PBEsol predicts that ordered SnS$_{0.25}$Se$_{0.75}$ (R$\bar{3}$m, rhombohedral) has a formation energy of -0.45 eV per atom.
PBEsol gives CuKTe (P$\bar{6}$m2, hexagonal) (remark: doubtful) a static dielectric constant of 11.0.